compound  case  functional  remark  result
clean Mo(110)  reaction MoOCl4 → MoOCl3* + Cl* at a full inhibitor layer of 3-hexyne (bound by hexyne → C6H9* + ½ H2; 3.3 per nm²), supercell area of 1.54 nm²  optB88-vdW//r²SCAN+rVV10  not checked against measurements; a product has no bond to the surface, and might desorb  reaction energy (from the separated reactants to the adsorbed products) -2.02 eV
reaction Ru(cymene)* + O* → Ru* + cyclo[C(CH(CH3)2)CHCHC(CH3)(O)CHCH]* on Ru(10-15)  cymene: p-cymene  RPBE//rev-vdW-DF2  this method puts whole depositions too far uphill  reaction energy (each species adsorbed separately) 1.68 eV